First-principles data

compound; case; theory; ECN of Mg; mean bond length of magnesium atoms [Å]; ECN of Zn; mean bond length of zinc atoms [Å]; ECN of O; mean bond length of oxygen atoms [Å]
rs-ZnO with 75 cation% Mg; cell and ions relaxed to zero stress, single Mg₃₆Zn₁₂O₄₈ SQS cell; r2SCAN+rVV10; 6.0; 2.100; 6.0; 2.122; 6.0; 2.105